Calculated properties

According to PET-OMat-S (machine-learned potential), Ti2Nb4Ni9 [No. 8] has a mean atomic volume of 13.4 A^3/atom.